Calculated properties

Calculations on Al<sub>4</sub>Au<sub>4</sub>TeSe<sub>7</sub> (Pm) with SevenNet-l3i5 (machine-learned potential) yield a bulk modulus B of 20 GPa.
With rev-vdW-DF2, we obtain for RhTeBr (P3m1) a bulk modulus B of 33 GPa.
With DFT-PBEsol, we obtain for BiHfMg (P4/nmm) a bulk modulus B of 70 GPa.
Calculations on full-Heusler GaFeCo<sub>2</sub> with DFT (r2SCAN) yield a bulk modulus B of 202 GPa.
Calculations on ZrTi<sub>5</sub>WN<sub>7</sub> (R3m) with SevenNet-l3i5 (machine-learned potential) yield a bulk modulus B of 268 GPa.
With AM05, we obtain for SrCaO4 (C2) a bulk modulus B of 85 GPa.
Calculations on In<sub>2</sub>CuPSe<sub>2</sub> (I-4m2) with DFT-PBEsol yield a bulk modulus B of 64 GPa.
Calculations on Cu<sub>6</sub>Ni (R-3) with DFT (r2SCAN) yield a bulk modulus B of 173 GPa.